Formula; Case; Method; Remark; Result
aniline adsorbed on β-Si3N4(0001) with 6.0 F and 6.0 NH per nm²; coverage 0.67 per nm², intact; r2SCAN+rVV10; -; "net Bader charge on the adsorbate 0.07 e; vacuum level shift on adsorption -0.24 eV"
Ti(N(CH3)2)2(NH3) adsorbed on N/Ti-terminated TiN(100); -; rev-vdW-DF2; -; "net Bader charge on the adsorbate 0.03 e; work function change on adsorption (one adsorbate per 1.07 nm²) -0.89 eV; highest harmonic wavenumber of the adsorbate 3456 cm-1"
SF₄/Ge(100) adsorption system, bare p(2×2) substrate with buckled dimers; molecular adsorption, coverage 0.78 nm⁻²; r2SCAN+rVV10; at best metastable, as a reacted form is lower in r2SCAN+rVV10; "net Bader charge on the adsorbate -0.35 e; vacuum level shift on adsorption 0.31 eV"
SiHCH3 adsorbed on Si-terminated C49-TiSi2(021) (axes a < c < b); -; rev-vdW-DF2; -; "net Bader charge on the adsorbate -0.10 e; work function change on adsorption (one adsorbate per 1.36 nm²) -0.46 eV; highest harmonic wavenumber of the adsorbate 3038 cm-1"
Ru(EtCp)2 adsorbed on hydroxylated monoclinic HfO2(-111), with 2.3 terminal OH and 2.3 bridging OH per nm²; coverage 0.76 per nm², intact; r2SCAN+rVV10; -; "net Bader charge on the adsorbate 0.03 e; vacuum level shift on adsorption -0.43 eV"
SiBr₂Cl/TiSi(210) (Si termination, lattice parameters b < c < a); -; rev-vdW-DF2; some starts fell apart, so it may be short-lived; "net Bader charge on the adsorbate -0.74 e; work function change on adsorption (one adsorbate per 0.97 nm²) 0.47 eV; highest harmonic wavenumber of the adsorbate 481 cm-1"
Ru(Me-amd) adsorbed on Al-terminated RuAl(100); Me-amd: N,N'-dimethylacetamidinate; rev-vdW-DF2; -; "net Bader charge on the adsorbate -2.23 e; work function change on adsorption (one adsorbate per 1.07 nm²) -0.47 eV; highest harmonic wavenumber of the adsorbate 3061 cm-1"
SiH₂ adsorbed on the bare (110) facet of Mo; molecular adsorption, coverage 0.89 nm⁻²; r2SCAN+rVV10; at best metastable, as a reacted form is lower in r2SCAN+rVV10; "net Bader charge on the adsorbate -0.51 e; work function change on adsorption -0.05 eV"
NH2 adsorbed on Ru(0001) precovered with 5.9 NH per nm²; 1.02 nm² cell; rev-vdW-DF2; the layer rearranges into a lower form than its reference; "net Bader charge on the adsorbate -0.34 e; work function change on adsorption -0.32 eV; highest harmonic wavenumber of the adsorbate 3406 cm-1"
NF3 adsorbed on Si(100)-(2×1), with one NH2 and one H on each dimer, and every NH2 on the same side of the row; coverage 0.85 per nm², intact; r2SCAN+rVV10; at best metastable, as a reacted form is lower in r2SCAN+rVV10; "net Bader charge on the adsorbate -0.03 e; vacuum level shift on adsorption 0.07 eV"
AlCl₃ adsorbed on the bare (0001) facet of Ti; molecular adsorption, coverage 0.84 nm⁻²; r2SCAN+rVV10; "may include a change of the slab's magnetic state; the slab's magnetism is unchecked; the slab's magnetism is probably much exaggerated; at best metastable, as a reacted form is lower in r2SCAN+rVV10; some Bader basins are ill defined"; net Bader charge on the adsorbate -1.36 e
CH4 adsorbed on Rh(111) precovered with 4.0 CH per nm²; 1.01 nm² cell; rev-vdW-DF2; -; "net Bader charge on the adsorbate -0.02 e; work function change on adsorption -0.03 eV; highest harmonic wavenumber of the adsorbate 3049 cm-1"
N adatom on clean Cu(111); coverage of 1.14 × 10¹⁴ cm⁻²; r2SCAN+rVV10; -; "net Bader charge on the adsorbate -0.97 e; work function change on adsorption 0.23 eV; magnitude of the adsorbate's Hirshfeld spin moment 0.00 μB"
CH₃NC(CH₃)N on CsCl-type RuSi(110) terminated by both Ru and Si; -; rev-vdW-DF2; -; "net Bader charge on the adsorbate -1.03 e; work function change on adsorption (one adsorbate per 0.97 nm²) -1.30 eV; highest harmonic wavenumber of the adsorbate 3054 cm-1"
TaNBr₂_ad on N-term. ε-TaN(10-11); -; rev-vdW-DF2; -; "net Bader charge on the adsorbate -0.96 e; work function change on adsorption (one adsorbate per 1.12 nm²) 0.32 eV; highest harmonic wavenumber of the adsorbate 723 cm-1"
CHCHCCH on the mixed cobalt/silicon-terminated CoSi₂ (110) surface; -; rev-vdW-DF2; -; "net Bader charge on the adsorbate -2.19 e; work function change on adsorption (one adsorbate per 1.21 nm²) -0.40 eV; highest harmonic wavenumber of the adsorbate 3048 cm-1"